Simulation summary

We ran r2SCAN+U on MgAl$_{4}$V$_{3}$B$_{4}$O$_{16}$ (space group Pm) and found that its modulus of rigidity is 117 GPa and its E-modulus is 291 GPa. We ran r2SCAN on Li$_{2}$MgTi$_{3}$Sb$_{2}$Te$_{3}$ (space group P6$_{3}$mc) and found that its modulus of rigidity is 29 GPa and its E-modulus is 74 GPa. We ran r2SCAN+U on W3O8 (space group P-1) and found that its modulus of rigidity is 26 GPa and its E-modulus is 61 GPa. When SrPbLaFeO$_{6}$ (space group P2$_{1}$) is calculated with r2SCAN+U, the modulus of rigidity is 65 GPa and the E-modulus is 170 GPa. In the lab, CrN (Fm-3m) shows a Young's modulus of 400 GPa (298 K). We ran r2SCAN on CrN (space group P$\bar{6}$m2) (no spin) and found that its modulus of rigidity is 248 GPa and its E-modulus is 613 GPa. We ran r2SCAN on Li$_{2}$RuTaO$_{6}$ (space group Pc) and found that its modulus of rigidity is 97 GPa and its E-modulus is 238 GPa. When ScNiBe$_{2}$ (space group R$\bar{3}$m) is calculated with r2SCAN, the modulus of rigidity is 61 GPa and the E-modulus is 157 GPa. When Rb$_{2}$PdCr$_{2}$Te$_{2}$Se$_{2}$ (space group Fmm2) is calculated with r2SCAN+rVV10, the modulus of rigidity is 11 GPa and the E-modulus is 28 GPa. We ran r2SCAN on BeWO3 (space group P21/c) and found that its modulus of rigidity is 145.3 GPa and its E-modulus is 368 GPa. We ran r2SCAN+U on Co2VO5 (space group Pnnm) and found that its modulus of rigidity is 36 GPa and its E-modulus is 94 GPa. We ran r2SCAN on Mn4Ni7Zn (space group P4/mmm) and found that its modulus of rigidity is 91 GPa and its E-modulus is 231 GPa. When MgSn$_{2}$As$_{2}$ (space group I4$_{1}$/amd) is calculated with r2SCAN+rVV10, the modulus of rigidity is 20 GPa and the E-modulus is 53 GPa. When CsCeSiSe$_{4}$ (space group P2$_{1}$2$_{1}$2$_{1}$) is calculated with r2SCAN+rVV10, the modulus of rigidity is 12 GPa and the E-modulus is 30 GPa. We ran r2SCAN on Zr$_{3}$Os$_{4}$Zn (space group Im$\bar{3}$m) and found that its modulus of rigidity is 95.6 GPa and its E-modulus is 250 GPa. When Mo$_{4}$Co$_{4}$Si$_{7}$ (space group I4/mmm) (no spin) is calculated with r2SCAN, the modulus of rigidity is 125 GPa and the E-modulus is 322 GPa. When ZrTi$_{5}$Sb$_{2}$ (space group P$\bar{4}$m2) is calculated with PBEsol, the modulus of rigidity is 31 GPa and the E-modulus is 86 GPa. We ran PBEsol on V2CoRu3GeAs (space group Pmm2) and found that its modulus of rigidity is 77 GPa and its E-modulus is 208 GPa. When Mn$_{2}$CoNi$_{2}$Si (space group C2/m) is calculated with r2SCAN, the modulus of rigidity is 99 GPa and the E-modulus is 245 GPa. When CdIn2GeAs4 (space group I-4) is calculated with r2SCAN+rVV10, the modulus of rigidity is 29 GPa and the E-modulus is 75 GPa. When MnFeRu$_{4}$SnSb (space group P4/mmm) is calculated with r2SCAN, the modulus of rigidity is 107 GPa and the E-modulus is 276 GPa. When Er$_{4}$MgMn (space group F$\bar{4}$3m) is calculated with r2SCAN, the modulus of rigidity is 14 GPa and the E-modulus is 37 GPa. When RbCuCoF$_{6}$ (space group P1) is calculated with r2SCAN+U, the modulus of rigidity is 22 GPa and the E-modulus is 55 GPa. We ran r2SCAN+U on Mo$_{2}$O$_{3}$ (space group R$\bar{3}$c) and found that its modulus of rigidity is 74 GPa and its E-modulus is 197 GPa. When Tl2S (space group P63/mmc) is calculated with r2SCAN+rVV10, the modulus of rigidity is 8 GPa and the E-modulus is 21 GPa.